When Ag₂Ti in P6/mmm, #191 is calculated with PBEsol+SOC (remark: doubtful: it includes the strain energy of another functional's geometry), the total energy with respect to the P4/nmm structure is 84.50 meV atom⁻¹.
When LaSF in P63/mmc is calculated with B1WC (remark: doubtful: it includes the strain energy of another functional's geometry), the total energy with respect to the P4/nmm structure is 30.46 meV atom⁻¹.